Computed values

an O vacancy with added N near the interface of amorphous Al2O3 on amorphous In3GaZn2O8, 0.4 Å into the amorphous Al2O3 from interface 2
functional: HSE06
remark: one site in one model; a metastable level; includes a wider rearrangement of the stack; this method missed its lab check
transition level above valence band of amorphous In3GaZn2O8 (+4/+3): 1.96 eV
transition level above valence band of amorphous In3GaZn2O8 (+3/+2): 0.94 eV
transition level above valence band of amorphous In3GaZn2O8 (+1/0): 1.82 eV

O vacancy next to 2 substitutional N on 2 neighboring O sites, near the interface of amorphous HfO2 on amorphous In3GaZn2O8, 0.5 Å deep in a-In3GaZn2O8, measured from interface 1
functional: HSE06
remark: one site in one model; one charge is only metastable; the glass itself may hold the carrier; a nearby site is lower; a lower state of another sort isn't counted; the defect moves or rebonds away from this site; includes a wider rearrangement of the stack; this method missed its lab check
transition level above valence band of amorphous In3GaZn2O8 (+3/+2): 2.60 eV